- Ga-Zn-O in the amorphous phase (Ga:Zn at. ratio 1:1), Ga atom (bonded to 4 O; 3.84 Å from the defect) at interstitial H (charge +1; as a hydroxyl; nearest metals Ga at 2.4 Å, Zn at 2.6 Å, Ga at 3.2 Å, Zn at 3.4 Å and Zn at 3.6 Å): DFT (r2SCAN) (remark: such values missed their lab check; a learned potential made the glass; includes a lasting rearrangement of the glass; the sign means little, as η is near 1) quadrupole coupling C_Q of ⁷¹Ga 5.6 MHz, field-gradient asymmetry η 0.90
- Ga-Zn-O in the amorphous phase (Ga:Zn at. ratio 5:1), Ga atom (bonded to 5 O; 3.96 Å from the defect) at an O vacancy holding two H (charge +2; as one H on metal and a hydroxyl; the missing O was bonded to 2 Ga and 1 Zn; nearest metals Ga at 1.8 Å, Ga at 2.1 Å, Zn at 2.5 Å, Ga at 2.9 Å and Ga at 3.1 Å): LAK on r²SCAN geometries (remark: such values missed their lab check; a learned potential made the glass; the sign means little, as η is near 1) quadrupole coupling C_Q of ⁷¹Ga -19.2 MHz
- Ga-Zn-O in the amorphous phase (Ga:Zn at. ratio 2:1), Ga atom (bonded to 4 O; 3.54 Å from the defect) at an O vacancy with one H 2.0 Å away (charge -1; as H on metal; the missing O was bonded to 2 Ga and 2 Zn; the metals nearest to the vacant site are Ga at 1.5 Å, Zn at 1.6 Å, Ga at 2.0 Å, Zn at 2.7 Å and Zn at 2.8 Å): HSE06 on r²SCAN geometries (remark: such values missed their lab check; a learned potential made the glass; metals trap two of the electrons; the sign means little, as η is near 1) quadrupole coupling C_Q of ⁷¹Ga -12.7 MHz
- amorphous In-Ga oxide (In:Ga = 2:1), Ga atom (bonded to 6 O; 3.80 Å from the defect) at an O vacancy (charge 0; the missing O was bonded to 4 In; nearest metals In at 1.6 Å, In at 2.2 Å, In at 2.2 Å, In at 2.6 Å and In at 3.6 Å): LAK on r²SCAN geometries (remark: such values missed their lab check; a learned potential made the glass) quadrupole coupling C_Q of ⁷¹Ga -15.9 MHz
- amorphous In-Ga oxide (In:Ga = 1:5), Ga atom (bonded to 4 O; 3.67 Å from the defect) at an O vacancy holding two H (charge 0; as two H on metals; the missing O was bonded to 3 Ga; nearest metals Ga at 1.9 Å, Ga at 1.9 Å, Ga at 2.1 Å, Ga at 3.1 Å and Ga at 3.6 Å): HSE06 on r²SCAN geometries (remark: such values missed their lab check; a learned potential made the glass) quadrupole coupling C_Q of ⁷¹Ga 12.0 MHz
- In-Ga-O in the amorphous phase (In:Ga at. ratio 1:1), Ga atom (bonded to 4 O; 3.87 Å from the defect) at interstitial H (charge +1; as a hydroxyl; nearest metals In at 2.4 Å, Ga at 2.4 Å, Ga at 2.5 Å, In at 2.6 Å and In at 3.8 Å): LAK on r²SCAN geometries (remark: such values missed their lab check; a learned potential made the glass) quadrupole coupling C_Q of ⁷¹Ga 16.5 MHz
- In-Ga-Zn oxide (amorphous, 1:4:1 metal atomic ratio), Ga atom (bonded to 5 O; 3.77 Å from the defect) at an O vacancy (charge +2; the missing O was bonded to 2 Ga and 1 Zn; nearest metals Ga at 1.6 Å, Ga at 2.4 Å, Zn at 2.7 Å, Ga at 3.0 Å and Ga at 3.5 Å): HSE06 on r²SCAN geometries (remark: such values missed their lab check; a learned potential made the glass; includes a lasting rearrangement of the glass) quadrupole coupling C_Q of ⁷¹Ga -12.0 MHz
- amorphous Ga-Zn oxide (Ga:Zn = 1:5), Ga atom (neighbours O at 1.79, 1.86 and 1.90 Å; H at 1.59 Å; nearest metal Zn at 3.00 Å; 1.59 Å from the defect) at an O vacancy holding one H (charge -1; as H on metal; the missing O was bonded to 1 Ga and 3 Zn; nearest metals Ga at 1.7 Å, Zn at 1.8 Å, Zn at 2.3 Å, Zn at 2.6 Å and Zn at 3.1 Å): LAK on r²SCAN geometries (remark: such values missed their lab check; a learned potential made the glass; it may ionize in a larger cell; metals trap two of the electrons, and in HSE06 such forms are almost never as stable as charge +1) quadrupole coupling C_Q of ⁷¹Ga -20.0 MHz, field-gradient asymmetry η 0.61
- Ga-Zn-O in the amorphous phase (Ga:Zn at. ratio 1:2), Ga atom (bonded to 4 O; 2.40 Å from the defect) at interstitial H (charge -1; as H on metal; nearest metals Ga at 1.6 Å, Ga at 2.4 Å, Zn at 3.0 Å, Zn at 3.2 Å and Zn at 3.3 Å): LAK on r²SCAN geometries (remark: such values missed their lab check; a learned potential made the glass; usually not the lowest form at this charge; includes a lasting rearrangement of the glass) quadrupole coupling C_Q of ⁷¹Ga 19.7 MHz
- non-crystalline Ga$_{2}$O$_{3}$, Ga atom (bonded to 4 O; 2.66 Å from the defect) at interstitial H (charge -1; as a hydroxyl; nearest metals Ga at 2.4 Å, Ga at 2.5 Å, Ga at 2.7 Å, Ga at 2.7 Å and Ga at 2.8 Å): HSE06 on r²SCAN geometries (remark: such values missed their lab check; a learned potential made the glass; metals trap two of the electrons) quadrupole coupling C_Q of ⁷¹Ga -15.2 MHz
- In-Ga-O in the amorphous phase (In:Ga at. ratio 1:2), Ga atom (bonded to 4 O; 4.00 Å from the defect) at interstitial H (charge -1; as H on metal; nearest metals Ga at 1.5 Å, In at 2.7 Å, Ga at 2.8 Å, Ga at 3.5 Å and Ga at 3.6 Å): DFT (r2SCAN) (remark: such values missed their lab check; a learned potential made the glass; usually not the lowest form at this charge; includes a lasting rearrangement of the glass; the sign means little, as η is near 1) quadrupole coupling C_Q of ⁷¹Ga -21.2 MHz, field-gradient asymmetry η 0.97
- amorphous In-Ga-Zn oxide (In:Ga:Zn = 1:3:6), Ga atom (with a share of the trapped electrons; neighbours O at 1.88, 1.88 and 1.95 Å; nearest metal Ga at 2.43 Å; 2.11 Å from the defect) at an O vacancy holding one H (charge -1; as H on metal; the missing O was bonded to 1 Ga and 3 Zn; nearest metals Zn at 1.9 Å, Zn at 2.0 Å, Ga at 2.1 Å, Zn at 2.7 Å and Ga at 2.8 Å): HSE06 on r²SCAN geometries (remark: such values missed their lab check; a learned potential made the glass; metals trap two of the electrons, and in HSE06 such forms are almost never as stable as charge +1; the sign means little, as η is near 1) quadrupole coupling C_Q of ⁷¹Ga 30.8 MHz, field-gradient asymmetry η 0.99
- In-Ga-Zn oxide (amorphous, 1:2:1 metal atomic ratio), Ga atom (bonded to 4 O at 1.82 to 1.93 Å) (the lower in coupling of 2 such), quenched sample no. 7, free of defects: r²SCAN with semicore states (remark: such values missed their lab check; a learned potential made the glass) quadrupole coupling C_Q of ⁷¹Ga -12.1 MHz
- In-Ga-Zn oxide (amorphous, 1:3:2 metal atomic ratio), Ga atom (bonded to 4 O; to 5 O without the defect; 2.31 Å from the defect) at an O vacancy (charge +2; the missing O was bonded to 3 Ga and 1 Zn; nearest metals Ga at 2.1 Å, Ga at 2.3 Å, Ga at 2.3 Å, Zn at 2.4 Å and Ga at 3.0 Å): HSE06 on r²SCAN geometries (remark: such values missed their lab check; a learned potential made the glass) quadrupole coupling C_Q of ⁷¹Ga 15.0 MHz
- In-Ga-Zn oxide (amorphous, 2:3:1 metal atomic ratio), Ga atom (bonded to 4 O; to 5 O without the defect; 2.37 Å from the defect) at an O vacancy holding one H (charge +1; as H on metal; the missing O was bonded to 2 In and 2 Ga; nearest metals Ga at 1.9 Å, Ga at 2.4 Å, In at 2.4 Å, In at 2.8 Å and In at 3.4 Å): LAK on r²SCAN geometries (remark: such values missed their lab check; a learned potential made the glass) quadrupole coupling C_Q of ⁷¹Ga 15.1 MHz
- In-Ga-Zn oxide (amorphous, 3:2:1 metal atomic ratio), Ga atom (bonded to 4 O; 3.22 Å from the defect) at interstitial H (charge -1; as a hydroxyl; nearest metals Zn at 2.4 Å, Zn at 2.6 Å, Ga at 2.7 Å, In at 2.7 Å and In at 3.0 Å): LAK on r²SCAN geometries (remark: such values missed their lab check; a learned potential made the glass; metals trap two of the electrons, and in HSE06 such forms are almost never as stable as charge +1; includes a lasting rearrangement of the glass) quadrupole coupling C_Q of ⁷¹Ga 7.0 MHz